Simulation summary

At the transition-state theory on HSE06-D3(BJ)//r2SCAN+rVV10 with a ωB97M-V cluster correction level, the reaction O-SiCl3* + N2H4 → O-SiCl2(NHNH2)* + HCl (co-reactant's ligand exchange; following O-H* + SiCl4 → O-SiCl3* + HCl; the grafted Si is bonded to one O of the surface) on OH-terminated α-cristobalite SiO2(101) with 4.9 OH nm⁻² as single silanols (periodic cell with a 1.63 nm² cross section) (remark: r2SCAN+rVV10 missed its lab check on barriers; a lower path may exist; the products lie above the transition state) shows a log10 of the rate of crossing the barrier in s⁻¹ (from the gas at 1 Torr, per free site, 200 °C) of 2.5, a log10 of the rate of crossing the barrier in s⁻¹ (from the gas at 1 Torr, per free site, 300 °C) of 2.2, a log10 of the rate of crossing the barrier in s⁻¹ (from the gas at 1 Torr, per free site, 400 °C) of 2.0, a log10 of the rate constant of crossing the barrier in s⁻¹ (from the adsorbed state, 100 °C) of 2.4, a log10 of the rate constant of crossing the barrier in s⁻¹ (from the adsorbed state, 200 °C) of 4.4 and a log10 of the rate constant of crossing the barrier in s⁻¹ (from the adsorbed state, 300 °C) of 5.7. At the transition-state theory on ωB97M-V//r2SCAN+rVV10 level, the reaction GaCH3(g) + H* → GaH(CH3)* (insertion in a surface bond) at a surface Ge atom on Ge(001)-2x1:H (2.56 nm² slab cell) (remark: not checked against measurements; a lower path may exist) shows a log10 of the rate of crossing the barrier in s⁻¹ (from the gas at 1 Torr, per free site, 300 °C) of -3.9, a log10 of the rate of crossing the barrier in s⁻¹ (from the gas at 1 Torr, per free site, 400 °C) of -2.9, a log10 of the rate of crossing the barrier in s⁻¹ (from the gas at 1 Torr, per free site, 500 °C) of -2.2, a log10 of the rate constant of crossing the barrier in s⁻¹ (from the adsorbed state, 300 °C) of 4.0, a log10 of the rate constant of crossing the barrier in s⁻¹ (from the adsorbed state, 400 °C) of 5.2 and a log10 of the rate constant of crossing the barrier in s⁻¹ (from the adsorbed state, 500 °C) of 6.1. At the transition-state theory on r2SCAN+rVV10 level, the etch step H2O2(g) → H2O (near the surface, with no covalent bond to it) + O (on the site's own Si and its neighbour Si), with the surface's Si-Si parted (the first reaction of H2O2 near the Si-Si back bond of (*Si)(*SiH)2SiF) on H-terminated Si(110) (one H per surface Si atom) (periodic slab with a lateral area of 1.25 nm²) (remark: this method missed its lab check on barriers; a structure isn't fully relaxed; another bond may react more easily) shows a log10 of the rate of crossing the barrier in s⁻¹ (from the gas at 1 Torr, per free site, 25 °C) of -3.0, a log10 of the rate of crossing the barrier in s⁻¹ (from the gas at 1 Torr, per free site, 250 °C) of -0.7, a log10 of the rate of crossing the barrier in s⁻¹ (from the gas at 1 Torr, per free site, 600 °C) of 0.7, a log10 of the rate constant of crossing the barrier in s⁻¹ (from the adsorbed state, 25 °C) of 2.7, a log10 of the rate constant of crossing the barrier in s⁻¹ (from the adsorbed state, 250 °C) of 6.7 and a log10 of the rate constant of crossing the barrier in s⁻¹ (from the adsorbed state, 600 °C) of 8.9.